| compound | case | functional | remark | result |
|---|---|---|---|---|
| gaseous Cr(C6H6) | name: (benzene)chromium | binary-encounter-Bethe (BEB) theory on Hartree-Fock orbitals with an ωB97M-V threshold | not checked against measurements | peak total electron-impact ionisation cross-section 16.8 Å²; E(σ_max) for electron-impact ionization 72 eV |
| Si–Ge bond-breaking reaction in the etching of SiGe by aqueous HF2⁻ with NH4⁺, modeled by the Si(OH)3-GeH3 cluster | 3 further explicit waters, etchant at 1 mol/L, its parts already together, associative path | LC-ωPBE-D3(BJ)/SMD//B3LYP-D4 | this method missed its lab check; ωB97M-V's barriers for Ge and SiGe are far above those from measured etch rates | ΔG‡ at 25 °C (maximum rise in G from the reactants or any prior minimum) 61.1 kJ/mol; log10 of the Eyring rate constant per bond (s⁻¹) at 25 °C and 1 M preassociated etchant 2.1 |
| gaseous Pt(CO)2(NMe3) | name: dicarbonyl(trimethylamine)platinum | B2GP-PLYP-D3(BJ)//ωB97X-D3(BJ) | not checked against measurements | IP_vert 8.18 eV; ionization energy (adiabatic) 7.30 eV; AEA to a weakly bound anionic complex of fragments 0.38 eV; VDE of the anionic complex of weakly interacting fragments 1.07 eV |
| clean, 2×1-reconstructed (001) face of germanium | band of the Si-H stretch of SiH bonded to two Cl and Ge (one mode per cell) at the reacting site after the step SiH2Cl2(g) → SiHCl2* + H* (at the two atoms of one dimer (bare Ge and bare Ge)), 2.6 nm² cell | DFT (PBEsol) | the product may have lower forms | harmonic frequency ω 2137 cm^-1 |
| bare β-Ga2O3(010) | Si atom (in Cl2HSi; bonded to H and 2 Cl, and to O of the surface) of reacted SiHCl3 (split into Cl2HSi (on Ga and O) and Cl (on Ga)), coverage 0.73 per nm² | HSE06 ΔSCF on r2SCAN+rVV10 geometries | its lab check passed, but had no case like this; the surface is metastable, as it has a lower form; other products may be lower | EB(Si 2p3/2) (adsorbate-free surface E_vac = 0, calibrated to one experimental line) 109.23 eV |
| gaseous As(NH2)2 | name: diamidoarsenic | binary-encounter-Bethe (BEB) theory on Hartree-Fock orbitals with an ωB97M-V threshold | this method missed its lab check | peak total electron-impact ionisation cross-section 9.10 Å² |
| In2O3 in the amorphous state | O atom (bonded to 4 In; 3.10 Å from the defect) at interstitial H (charge -1; as a hydroxyl; nearest metals In at 2.5 Å, In at 2.7 Å, In at 2.9 Å, In at 2.9 Å and In at 3.1 Å) | HSE06 on r2SCAN geometries | such values missed their lab check; a learned potential made the glass; the structure isn't a minimum in HSE06; it may ionize in a larger cell; metals trap two of the electrons, and in HSE06 such forms are almost never as stable as charge +1 | ¹⁷O quadrupolar coupling constant C_Q -3.21 MHz |
| Si(100)-(2×1), with one Cl on each dimer atom | etch step (*Ge)(*Si)SiCl2 + Cl2(g) → (*Ge)SiCl3 + *SiCl (Cl2 breaking the Si-Si back bond; once the site has reacted with 1 Cl2; Ge in place of one of the site's Si neighbours), 1.18 nm² cell | RPBE//r2SCAN+rVV10 | not checked against measurements; includes the strain of a crowded layer | reaction energy from separated reactants to product -0.90 eV; ΔE_rxn (separated reactants → product, best site found) -1.49 eV |